We ran r2SCAN on HSE06 geometries on Pd_Al in 2H-AlN (charge -2, spin 1/2, about Cs symmetry, nucleus: N with 3 Al at 1.79 to 1.82 Å and 1 Pd at 2.20 Å, 2.2 Å from the atom with the most spin, mean of 2 alike) and found that its e²Qq/h (¹⁴N) is 1.01 MHz and its net spin within the atom's Voronoi cell is 0.057 electrons.